Simulation summary

BaCuSi (P63/mmc) by r²SCAN → formation enthalpy -0.31 eV per atom
Ca2Ge2O10TiZr (P-1, no. 2) by r²SCAN → formation enthalpy -2.92 eV per atom
AuPbY (F-43m, no. 216) by LDA → formation enthalpy -0.78 eV per atom
Ca7O16SnV8 (C2, no. 5) by HSE → formation enthalpy -2.56 eV per atom